DFT results

When a (100)-oriented CaSbO$_{4}$ surface (#2) (15.4 Å film) is calculated with HSEsol, the VBM depth below vacuum is 7.81 eV.
We ran HSEsol on the (100) surface of Cd2ZnSeTe2 (I-4m2) (4.4 Å film) and found that its VBM depth below vacuum is 5.92 eV.